Cu₂O₃Sr [Cmmm, orthorhombic], Sr 3d5/2 photoelectron line by hybrid DFT (HSE06) => binding energy relative to the valence band maximum 129.95 eV
AsLaSeSr [R3m, rhombohedral], As 3d photoelectron line, reference: arsenic, in space group 166 by DFT (r2SCAN) => binding energy relative to the valence band maximum 38.70 eV, XPS chemical shift -3.00 eV, ΔBE (initial-state contribution) -3.44 eV, BE shift due to core-hole screening 0.44 eV
magnesium orthogermanate [Fd3̄m, cubic], Ge 3d photoelectron line, reference: germanium, in space group 227 by DFT (r2SCAN) => binding energy relative to the valence band maximum 28.81 eV, XPS chemical shift -0.55 eV, ΔBE (initial-state contribution) -1.97 eV, BE shift due to core-hole screening 1.42 eV
Hf3ZrO8 [P1], Zr 3d5/2 core level by hybrid DFT (HSE06) => binding energy relative to the valence band maximum 178.15 eV
Ag₃Br₂F₆Sb [C2/m, monoclinic], Sb 3d5/2 photoelectron line by hybrid DFT (HSE06) => binding energy relative to the valence band maximum 527.68 eV
nickel orthosilicate spinel, Si 2p3/2 photoelectron line by r2SCAN+U => binding energy relative to the valence band maximum 101.82 eV
HfO₄Sn [I4̄m2, tetragonal], Sn 3d photoelectron line, reference: white tin, in space group 141 by DFT (r2SCAN) => binding energy relative to the valence band maximum 484.13 eV, XPS chemical shift -0.77 eV, ΔBE (initial-state contribution) -2.63 eV, BE shift due to core-hole screening 1.86 eV
MgRbS₃Sm [P2₁/m, monoclinic], Mg 2p photoelectron line, reference: magnesium, in space group 194 by DFT (r2SCAN) => binding energy relative to the valence band maximum 49.11 eV, XPS chemical shift -0.39 eV, ΔBE (initial-state contribution) -1.94 eV, BE shift due to core-hole screening 1.55 eV